DFT results

I-loss channel forming TaCl₄⁻ in DEA to gaseous TaCl₄I by PBE0-D3(BJ)//ωB97X-D3(BJ) (remark: not checked against measurements; includes a large, rough spin-orbit shift; a ground state's spin is unsure) => 0 K thermochemical limit for the reaction 0.42 eV